Simulation summary

When an O atom (bonded to 2 In, 1 Ga and 1 Zn; 3.27 Å from the defect) at an O vacancy (charge +2; the missing O was bonded to 2 Ga and 1 Zn; nearest metals Ga at 2.3 Å, Zn at 2.4 Å, Ga at 2.4 Å, Ga at 3.1 Å and In at 3.5 Å) in a-InGaZnO₄ is calculated with LAK on r2SCAN geometries (remark: such values missed their lab check; a learned potential made the glass), the quadrupole coupling C_Q of ¹⁷O is -2.85 MHz.
We ran CCSD(T)//ωB97X-D3(BJ) on Br⁻ production by DEA to gas-phase CFBr₂ with CFBr as the neutral fragment (remark: not checked against measurements) and found that its thermochemical threshold energy at 0 K is -1.43 eV.
When the reaction [C5H9O2]* + Mo(CO)6 → [C5H9O2]Mo(CO)5* + CO at a full inhibitor layer of pivalic acid (bound by tBuCOOH + OH* → C5H9O2* + H2O; 2.8 per nm²), less one molecule per cell, on a-SiO₂ slab with 4.1 surface OH per nm² (in-plane cell area 1.45 nm², pressure of the gas 10 Pa) is calculated with transition-state theory on HSE06-D3(BJ)//r2SCAN+rVV10 (remark: not checked against measurements; an unconfirmed saddle; one patch of a glass that a learned potential made; the separated products may be too high; the slab has a lower form; with estimated vibrations), the log10 of the net rate per site in s⁻¹, ignoring competing reactions (150 °C) is -8.0, the log10 of the net rate per site in s⁻¹, ignoring competing reactions (250 °C) is -6.5 and the log10 of the net rate per site in s⁻¹, ignoring competing reactions (350 °C) is -5.4.
We ran ωB97M-V//ωB97X-D3(BJ) on the gas-phase reaction Ga(C₂H₅)₃ + N₂H₄ → Ga(NH₂NH)(C₂H₅)₂ + C₂H₆ (remark: this method missed its lab check on activation energies) and found that its activation enthalpy at 298 K (from separated reactants, singlet path) is 60.2 kJ/mol.
When an isolated neutral Ti–Pd atom pair (screened-to-unscreened ratio of the internuclear potential, for the lowest state found) is calculated with scalar-relativistic r2SCAN (remark: not checked against measurements; r2SCAN's free Ti atom has a configuration that isn't the lowest in CCSD(T)), the screening function (1.5 Å apart) is 0.000678, the screening function (1.6 Å apart) is 0.000280, the screening function (1.8 Å apart) is -0.000158 and the screening function (2 Å apart) is -0.000353.
When the reaction SiH2Cl* + H* → SiH2* + HCl(g) (elimination from an adsorbed fragment; the group's Cl leaves with the other site's H) at two neighbouring atoms of a step's edge (Si-SiH2Cl and Si-H) on otherwise H-covered Si(001)-2×1 with unrebonded SB steps (4.73 nm² cell) is calculated with HSE06-D3(BJ)//r2SCAN+rVV10 (remark: not checked against measurements; a lower path may exist), the activation barrier is 2.91 eV.
When the aqueous cleavage of the Ge-H bond of GeH2(SiH3)-H (a cluster model of SiGe) by OH⁻ (3 further explicit waters, etchant at 1 mol/L, direct path with no adduct) is calculated with r2SCAN-D4/SMD//B3LYP-D4 (remark: this method missed its lab check; no saddle was found, so a constrained structure stands in for it), the Gibbs energy of the first transition state relative to the separated reactants (Ge-O forms and Ge-H breaks, 25 °C) is 119.2 kJ/mol.
We ran HSE06 hybrid DFT on the point defect Nᵢ in zinc-blende indium phosphide (space group F-43m) (remark: a lower state may be missing; this method missed its lab check) and found that its transition level above valence band (+1/0) is 0.53 eV and its transition level below conduction band (+1/0) is 0.89 eV.
When Hf(NO3)4 adsorbed on a-Ta₂O₅ slab with 4.7 surface OH per nm² (A = 1.27 nm² per cell) is calculated with transition-state theory on ωB97M-V//r2SCAN+rVV10 (remark: not checked against measurements; one patch of a glass that a learned potential made; the slab has a lower form), the Arrhenius activation energy of molecular desorption (250 °C) is 2.49 eV, the log10 of the rate constant of molecular desorption in s⁻¹ (150 °C) is -9.2, the log10 of the rate constant of molecular desorption in s⁻¹ (250 °C) is -3.5, the log10 of the rate constant of molecular desorption in s⁻¹ (350 °C) is 0.3 and the log10 of the rate constant of molecular desorption in s⁻¹ (450 °C) is 3.1.
When the gas-phase reaction W(CO)5(OH2) → W(CO)5 + H2O is calculated with a collision-limit estimate on ωB97M-V//PBE0-D3(BJ) (remark: not checked against measurements), the log10 of an upper bound on the high-pressure rate constant in s⁻¹ (200 °C) is 7.0, the log10 of an upper bound on the high-pressure rate constant in s⁻¹ (300 °C) is 8.6 and the log10 of an upper bound on the high-pressure rate constant in s⁻¹ (400 °C) is 9.8.
We ran r2SCAN meta-GGA on wurtzite Al₀.₈₃Sc₀.₁₇N doped with O (12.5% of anion sites), charge-compensated by cation vacancies (4.17% of cation sites) (fully relaxed, single Al₃₈Sc₈N₄₂O₆ SQS, single domain) (remark: not checked against measurements) and found that its piezoelectric constant e33 is 2.20 C/m², its piezoelectric constant e31 is -0.79 C/m², its piezoelectric constant e15 is -0.26 C/m² and its piezoelectric constant e31,f of a clamped film is -1.84 C/m².
We ran RPBE//rev-vdW-DF2 on adsorbed AlH(CH₃)₂ on Al/Ni-terminated NiAl(110) (remark: the same calculation in rev-vdW-DF2 missed its lab check on binding energies) and found that its harmonic free energy of adsorption at 10 Pa (200 °C) is 0.22 eV, its harmonic free energy of adsorption at 10 Pa (300 °C) is 0.48 eV and its harmonic free energy of adsorption at 10 Pa (400 °C) is 0.73 eV.
When the gas-phase reaction AlH3 + H2O → AlH2(OH) + H2 is calculated with r2SCAN-D4//PBE0-D3(BJ) (remark: not checked against measurements; the reactants first form a complex; the barrier from the reactants' complex may be much higher), the activation enthalpy at 298 K (one step, from separated reactants) is -45.4 kJ/mol.
When gaseous WHCl3 (name: trichlorohydridotungsten) is calculated with binary-encounter-Bethe (BEB) theory on Hartree-Fock orbitals with an ωB97M-V threshold (remark: not checked against measurements; Hartree-Fock's electronic state may differ from DFT's), the total electron-impact ionization cross section at 70 eV is 13.9 Å², the total electron-impact ionization cross section at 100 eV is 13.4 Å², the total electron-impact ionization cross section at 200 eV is 10.5 Å², the total electron-impact ionization cross section at 500 eV is 6.09 Å² and the total electron-impact ionization cross section at 1000 eV is 3.67 Å².
When interstitial N in wurtzite ZnO (space group P63mc) (net spin 0 μB at charge +3 and 1 μB at charge +2) is calculated with HSE06 hybrid DFT (remark: the same atoms are lower as another defect; one charge is never the lowest (negative U); the carrier changes its orbital on the way; such barriers missed their lab check, and real ones can be far lower), the Marcus capture barrier (electron capture at charge +3) is 0.02 eV, the classical capture barrier from the configuration-coordinate curves (hole capture at charge +2) is 0.10 eV and the Marcus capture barrier (hole capture at charge +2) is 0.10 eV.
We ran r2SCAN+rVV10 on the reaction RuO4 → RuO3* + O* at a full inhibitor layer of butylphosphonic acid (bound by BuPO3H2 → PC4H10O3* + ½ H2; 5.4 per nm²) on clean Cu(111) surface (A = 1.48 nm² per cell) (remark: not checked against measurements; a higher saddle may lie on the way; from a constrained structure, not a true saddle; the adsorbed precursor is ionized, so this holds only at about one per cell; the inhibitors move aside, over an unknown barrier) and found that its activation barrier (from the adsorbed state) is 1.53 eV.
We ran ωB97M-V/C-PCM//B3LYP-D4 on the aqueous cleavage of the Zn-O bond of Zn(OH)(H2O)2-OSn(OH)3 (a cluster model of an oxide of In, Ga, Zn or Sn, such as IGZO or ITO) by acid hydrolysis with H3O⁺ (3 extra explicit H2O, [etchant] = 1 M, hydrolysis pathway) (remark: this method missed its lab check; the change with temperature is unreliable; a structure keeps a stray imaginary mode; the metal has fewer neighbors than in many solids, so may react far more easily than its film; the metal may hold too few waters; ωB97M-V's barriers on metals are below measured ones; forms with a further bridge, which can be much lower, were left out) and found that its log10 of the Eyring rate per bond in s⁻¹ (80 °C, 1 mol/L of etchant) is 6.3 and its log10 of the Eyring rate per bond in s⁻¹ (160 °C, 1 mol/L of etchant) is 7.1.
We ran DD-PBE0 on HSE06 geometries on the point defect Cu_Hf in monoclinic hafnium oxide (space group P2₁/c) (charge -1, spin 1, about C1 symmetry, nucleus: Cu with 6 O at 1.92 to 2.31 Å, part of the defect and with the most spin) (remark: transition-metal guests' couplings missed their lab check; the ground state is unsure; much of the isotropic part may be the PAW potential's error; the orbital term is left out, and may be large) and found that its isotropic ⁶³Cu hyperfine coupling a is -284 MHz.
We ran r2SCAN with semicore states on an O atom (bonded to 1 In and 2 Ga at 1.82 to 2.15 Å) (the lower in coupling of 2 such) in amorphous In-Ga mixed oxide with a molar In-to-Ga ratio of 3:1 (no defects, quench #4) (remark: such values missed their lab check; a learned potential made the glass) and found that its quadrupole coupling C_Q of ¹⁷O is -5.41 MHz.
When the reaction C2H3O2* + H2O → AcOH + OH* at a full inhibitor layer of acetic acid (bound by AcOH + OH* → C2H3O2* + H2O; 3.4 per nm²) on amorphous WO₃ surface bearing 4.1 OH groups per square nanometer, a model of the native oxide on W metal (in-plane cell area 1.46 nm², pressure of the gas 10 Pa) is calculated with transition-state theory on optB88-vdW//r2SCAN+rVV10 (remark: r2SCAN+rVV10 missed its lab check on layers' densities and losses; a higher saddle may lie on the way; one patch of a glass that a learned potential made; other bonds change too; the loss may only thin the layer), the log10 of the net rate per site in s⁻¹, ignoring competing reactions (150 °C) is -10.8, the log10 of the net rate per site in s⁻¹, ignoring competing reactions (250 °C) is -8.7, the log10 of the net rate per site in s⁻¹, ignoring competing reactions (350 °C) is -7.2 and the log10 of the net rate per site in s⁻¹, ignoring competing reactions (450 °C) is -6.1.
We ran rev-vdW-DF2 on r2SCAN+rVV10 geometries on the reaction Si-O + HF → Si-F + H-O of one molecule with one Si-O bond in Al₂SiO₅ (amorphous) (lowest obtained in a survey of bonds of the same type) (remark: the same calculation in r2SCAN+rVV10 missed its lab check on reaction energies; a learned potential made the glass; the search is unsure in glasses with a metal) and found that its reaction energy (from the free gas and the empty glass, negative if favourable) is -0.97 eV.
When C_As-As_Ga in zinc-blende gallium arsenide (C3v-symmetric defect, net charge -1) is calculated with RPBE at r2SCAN's lattice (remark: the cell may be too small), the mean distance from C to 3 Ga neighbours (for the defect's C, 64-site cell, one k-point) is 2.056 Å.
We ran r2SCAN-D4//ωB97X-D3(BJ) on the gas-phase dissociative electron attachment e⁻ + SbH2(OMe) → SbH2 + OCH3⁻ (remark: not checked against measurements) and found that its thermochemical threshold energy at 0 K is 1.11 eV.
When F⁻ production by DEA to gas-phase CH₂FCF₃ with CH₂FCF₂ as the neutral fragment (parent molecule: 1,1,1,2-tetrafluoroethane) is calculated with CCSD(T)//ωB97X-D3(BJ) (remark: not checked against measurements), the thermochemical threshold energy at 0 K is 2.05 eV.
When the step along the [-12-10] direction, of the type produced by an offcut toward (0001), on the (10-11)-oriented surface of ruthenium (space group P6₃/mmc) (one-layer step derived from non-reconstructed vicinal (10-12), 6.0 Å terraces capped by a narrowly spaced plane pair, second most energetically favorable edge termination at the PBEsol level, its lowest-coordination site being Ru with 7 nearest neighbors, results for the Ru atom having 8 neighbors inside a 3.15 Å radius) is calculated with GGA-PBEsol, the outward displacement from the bulk site (normal to the vicinal surface) is -0.12 Å, the mean change in its bond lengths from the bulk is -1.6 % and the centre of its occupied d states (relative to the Fermi level) is -2.66 eV.
We ran RPBE-D3//r2SCAN+rVV10 on O atom adsorbed on bare InAs(110) (0.64 adsorbates per nm²) (remark: the same calculation in r2SCAN+rVV10 missed its lab check; a bond of the surface opens) and found that its adsorption energy (negative if bound) is -3.99 eV and its adsorption energy (against half a free O2 molecule) is -1.09 eV.
When a Zn atom (bonded to 4 O; 3.91 Å from the defect) at an O vacancy holding one H (charge -1; as H on metal; the missing O was bonded to 1 In and 3 Zn; nearest metals Zn at 2.0 Å, Zn at 2.1 Å, Zn at 2.4 Å, In at 2.5 Å and Zn at 3.1 Å) in amorphous In-Zn mixed oxide with a molar In-to-Zn ratio of 1:3 is calculated with r2SCAN meta-GGA (remark: such values missed their lab check; a learned potential made the glass; it may ionize in a larger cell; metals trap two of the electrons, and in HSE06 such forms are almost never as stable as charge +1; includes a lasting rearrangement of the glass), the quadrupole coupling C_Q of ⁶⁷Zn is -15.5 MHz and the field-gradient asymmetry η is 0.88.
We ran HSE06 + one-dimensional multiphonon theory on the point defect N_O in β-gallium oxide (O site, CN = 3 (Ga), d_avg = 1.91 Å, M = 1 μB (q = +2), 0 μB (q = +1), metastable at q = +1) (remark: other routes probably dominate; such values missed their lab check badly, and real capture can be far faster) and found that its direct multiphonon capture cross-section at 300 K (electron capture at charge +2) is 6.1e-15 cm², its direct multiphonon capture cross-section at 150 K (electron capture at charge +2) is 8.4e-15 cm², its direct multiphonon capture cross-section at 450 K (electron capture at charge +2) is 5.3e-15 cm², its direct multiphonon capture coefficient at 300 K (electron capture at charge +2) is 1.4e-07 cm³/s and its activation energy of the capture cross-section near 300 K (electron capture at charge +2) is -0.01 eV.
When CH₂* → CH* + H* on Al/Ir-terminated IrAl(110) is calculated with rev-vdW-DF2, the C-H distance in the transition state (breaking bond) is 1.48 Å, the magnitude of the transition state's imaginary frequency (rigid slab) is 620 cm-1, the net Bader charge on the adsorbate in the transition state is -0.85 e and the zero-point correction to the forward barrier is -0.12 eV.
When V_N-P_Si in beta-silicon nitride (space group P6₃/m) (charge -3, spin 1/2, on the N site with 3 Si at a mean 1.74 Å, about Cs symmetry, nucleus: N with 2 Si at 1.62 to 1.63 Å, 2.51 Å from the atom with the most spin, mean of 2 alike) is calculated with PBEsol on HSE06 geometries (remark: its atoms moved far from the named sites), the isotropic ¹⁴N hyperfine coupling a is 8.45 MHz, the axial ¹⁴N hyperfine coupling b (A∥ = a + 2b) is 2.05 MHz, the quadrupole coupling eQVzz/h of ¹⁴N is 0.85 MHz and the net spin on the atom (in its Voronoi cell) is 0.044 electrons.
We ran r2SCAN+rVV10 on Gd-doped polar orthorhombic HfO₂ (Pca2₁) with Gd on 12.5% of cation sites and charge-compensating vacancies on 3.12% of O sites ((001) film, equibiaxial strain -2%, one SQS realization, cell contents Hf₂₈Gd₄O₆₂) (remark: not checked against measurements) and found that its lattice constant a is 5.151 Å, its lattice constant b is 4.964 Å and its lattice constant c is 5.190 Å.
We ran transition-state theory on optB88-vdW//r2SCAN+rVV10 (no better than guessing on published processes) on the initial uptake of MoO2Cl2 after the inhibitor bis(dimethylamino)dimethylsilane (100 Pa; a layer with a one-molecule gap in each cell wherever it stays) on bare Mo(110) versus AlN(0001), with NH2 on three in four of the top Al atoms and NH3 on the rest (precursor at 10 Pa) (remark: r2SCAN+rVV10 missed its lab check on sticking probabilities; first steps on ideal surfaces, not a film's selectivity; the limits are for a further step that takes 1 s or no time; this approach missed its lab check on selectivity; uptake on AlN is rough; uptake on Mo(110) is rough) and found that its lower limit of log10 of the uptake rate on Mo(110) over that on AlN (250 °C) is 3.0, its lower limit of log10 of the uptake rate on Mo(110) over that on AlN (400 °C) is 3.7, its lower limit of log10 of the uptake rate on Mo(110) over that on AlN (550 °C) is 4.0, its upper limit of log10 of the uptake rate on Mo(110) over that on AlN (250 °C) is 6.0, its upper limit of log10 of the uptake rate on Mo(110) over that on AlN (400 °C) is 5.9 and its upper limit of log10 of the uptake rate on Mo(110) over that on AlN (550 °C) is 5.9.